{"compound": "C5Ca4Ni3", "space_group": "C2/m", "method": "r2SCAN meta-GGA", "magnetic moment per atom [μB/atom]": 0.00}